DFT results

| Formula | Space group | Method | Result | experimental value |
|---|---|---|---|---|
| TlRb2SbF6 | #146 | r2SCAN shifted to the HSE06 gap + spin-orbit coupling | long-wavelength index of refraction 1.64; ε∞ 2.69; n(589 nm) 1.67; optical anisotropy Δn in the long-wavelength limit 0.026; birefringence value (Δn) at λ = 589 nm 0.031; Abbe number 30 | - |
| Sr4BiSbO | I4mm | r2SCAN+rVV10 shifted to the HSE06 gap | long-wavelength index of refraction 2.76; ε∞ 7.63; n(589 nm) 3.30; optical anisotropy Δn in the long-wavelength limit 0.074; birefringence value (Δn) at λ = 589 nm 0.120; threshold energy for direct absorption of 1 per micrometer 1.66 eV | - |
| CaSr2As2 | #72 | r2SCAN+rVV10 shifted to the HSE06 gap | long-wavelength index of refraction 2.66; ε∞ 7.06; n(589 nm) 3.27; optical anisotropy Δn in the long-wavelength limit 0.123; birefringence value (Δn) at λ = 589 nm 0.210; threshold energy for direct absorption of 1 per micrometer 1.97 eV | - |
| NpPaCd2O8 | #65 | r2SCAN shifted to the HSE06 gap | long-wavelength index of refraction 2.16; ε∞ 4.67; n(589 nm) 2.25; optical anisotropy Δn in the long-wavelength limit 0.247; birefringence value (Δn) at λ = 589 nm 0.284; threshold energy for direct absorption of 1 per micrometer 3.25 eV | - |
| Ra2CdP3O11 | #44 | r2SCAN shifted to the HSE06 gap | long-wavelength index of refraction 1.76; ε∞ 3.08; n(589 nm) 1.47; optical anisotropy Δn in the long-wavelength limit 0.083; birefringence value (Δn) at λ = 589 nm 0.350; threshold energy for direct absorption of 1 per micrometer 1.81 eV | - |
| C4H8ClNO2S | #14 | r2SCAN+rVV10 shifted to the HSE06 gap | long-wavelength index of refraction 1.75; ε∞ 3.05; n(589 nm) 1.79; optical anisotropy Δn in the long-wavelength limit 0.218; birefringence value (Δn) at λ = 589 nm 0.253; Abbe number 26 | - |
| MgCuLiS2 | #49 | r2SCAN shifted to the HSE06 gap | long-wavelength index of refraction 2.13; ε∞ 4.52; n(589 nm) 2.21; optical anisotropy Δn in the long-wavelength limit 0.032; birefringence value (Δn) at λ = 589 nm 0.035; Abbe number 18 | - |
| In2TlRb3O6 | #12 | r2SCAN shifted to the HSE06 gap | long-wavelength index of refraction 1.98; ε∞ 3.92; n(589 nm) 2.04; optical anisotropy Δn in the long-wavelength limit 0.098; birefringence value (Δn) at λ = 589 nm 0.108; Abbe number 19 | - |
| CsGeI3 | R3m | r2SCAN+rVV10 shifted to the HSE06 gap | long-wavelength index of refraction 2.61; ε∞ 6.83; n(589 nm) 3.18; optical anisotropy Δn in the long-wavelength limit 0.018; birefringence value (Δn) at λ = 589 nm 0.087; threshold energy for direct absorption of 1 per micrometer 1.19 eV | - |
| NpZn2RbBr8 | #148 | r2SCAN+rVV10 shifted to the HSE06 gap | long-wavelength index of refraction 1.81; ε∞ 3.26; n(589 nm) 1.84; optical anisotropy Δn in the long-wavelength limit 0.029; birefringence value (Δn) at λ = 589 nm 0.033; Abbe number 35 | - |
| C10H8I2N2Zn | #15 | r2SCAN+rVV10 shifted to the HSE06 gap | long-wavelength index of refraction 1.87; ε∞ 3.50; n(589 nm) 1.94; optical anisotropy Δn in the long-wavelength limit 0.283; birefringence value (Δn) at λ = 589 nm 0.348; Abbe number 15 | - |
| IrZnAgF6 | #163 | r2SCAN shifted to the HSE06 gap | long-wavelength index of refraction 1.64; ε∞ 2.69; n(589 nm) 1.66; optical anisotropy Δn in the long-wavelength limit 0.032; birefringence value (Δn) at λ = 589 nm 0.033; Abbe number 39 | - |
| Na2Co2MnO6 | C2/m | r2SCAN+U shifted to the HSE06 gap | long-wavelength index of refraction 2.17; ε∞ 4.73; n(589 nm) 2.27; optical anisotropy Δn in the long-wavelength limit 0.298; birefringence value (Δn) at λ = 589 nm 0.346; Abbe number 16 | - |
| MgBiKBr6 | #149 | r2SCAN+rVV10 shifted to the HSE06 gap | long-wavelength index of refraction 1.96; ε∞ 3.83; n(589 nm) 2.04; optical anisotropy Δn in the long-wavelength limit 0.052; birefringence value (Δn) at λ = 589 nm 0.062; Abbe number 17 | - |
| C8H11FN6O7 | Cc | r2SCAN+rVV10 shifted to the HSE06 gap | long-wavelength index of refraction 1.76; ε∞ 3.11; n(589 nm) 1.81; optical anisotropy Δn in the long-wavelength limit 0.435; birefringence value (Δn) at λ = 589 nm 0.493; Abbe number 19 | - |
| Ca5B3O9F | #8 | r2SCAN shifted to the HSE06 gap | long-wavelength index of refraction 1.65; ε∞ 2.71; n(589 nm) 1.66; optical anisotropy Δn in the long-wavelength limit 0.040; birefringence value (Δn) at λ = 589 nm 0.042; Abbe number 63 | size of the birefringence 0.053 (single crystal, at 589 nm) |